According to MGGAC, trigonal strontium magnesium nitride (SrMg2N2) (space group P-3m1, No. 164) (-1% biaxial strain in the (0001) plane) has a calculated lowest direct bandgap of 2.800 eV.
At the DFT-HSE06 level, tetragonal Rb2MgGeTe4 (space group I-42m, No. 121) (+1.6% biaxial strain in the (100) plane, other dimensions held) shows a calculated lowest direct bandgap of 1.767 eV.
At the M06-2X level, tetragonal beryllium gold gallium selenide (Be2AuGaSe4) (space group I-42m, No. 121) shows a calculated lowest direct bandgap of 4.915 eV.
At the GLLB-SC level, tetragonal SrCa2NAs (space group P4/mmm, No. 123) (on the lattice of SrCa2NSb) shows a calculated lowest direct bandgap of 1.714 eV.
At the B1WC level, trigonal cadmium mercury telluride (CdHgTe2) (space group P3m1, No. 156) shows a calculated lowest direct bandgap of 0.669 eV.
At the DFT-HSE06 level, tetragonal Al2BP3 (space group I-4m2, No. 119) (+4.5% shear strain between [110] and [001]) shows a calculated lowest direct bandgap of 1.834 eV.
At the r²SCAN0 level, orthorhombic barium lead fluoride (BaPb2F6) (space group Immm, No. 71) (at 2.5 GPa) shows a calculated lowest direct bandgap of 7.289 eV.
According to r²SCAN0, Sc2S2BrI (space group Pmm2) has a calculated lowest direct bandgap of 3.741 eV.